When Ta4NiCo in I422 (+1% uniaxial strain along [001]) is calculated with r2SCAN, the volume per atom is 15.4 Å³/atom.